{"compound": "sphalerite-structure ZnO:Mn (33.3 at.% of cations)", "system": "stress-free, one quasi-random Zn32Mn16O48 cell", "method": "r²SCAN", "remark": "not checked against measurements; an electronic state is unsure", "a-axis length [Å]": 4.614}
{"compound": "rutile-type TiO₂ with 1 substitutional Mg on the Ti sublattice and 1 vacancy on the O sublattice per 8-formula-unit cell", "system": "lowest arrangement found, (101) film clamped to the lattice of IrO2, space group P1, the ideal rutile cell's axes", "method": "r2SCAN+rVV10", "remark": "not checked against measurements; for one orientation of the dopants; the film keeps a shear from its dopants' order", "unit-cell dimension a [Å]": 4.631, "unit-cell dimension b [Å]": 4.474, "c lattice parameter [Å]": 2.995}
{"compound": "perovskite SrTiO₃ with 6 Sr replaced by Ba and 6 Ti by Hf in a supercell of 8 formula units", "system": "one quasi-random cell, stress-free, space group Cm, pseudocubic axes a ≤ b ≤ c", "method": "LDA", "remark": "not checked against measurements", "unit-cell dimension a [Å]": 4.059, "unit-cell dimension b [Å]": 4.059, "c lattice parameter [Å]": 4.075, "V/f.u. [Å³]": 67.15, "average cation–anion–cation bond angle between linked octahedra [°]": 169.0, "max(abs(α − 90°), abs(β − 90°), abs(γ − 90°)) [°]": 0.1}
{"compound": "perovskite CaTiO₃ with 4 Ca replaced by Na and 4 Ti by Ta in a supercell of 8 formula units", "system": "one quasi-random cell, stress-free, space group P1, pseudocubic axes a ≤ b ≤ c", "method": "r2SCAN+rVV10", "remark": "not checked against measurements", "unit-cell dimension a [Å]": 3.835, "unit-cell dimension b [Å]": 3.847, "c lattice parameter [Å]": 3.853, "V/f.u. [Å³]": 56.82}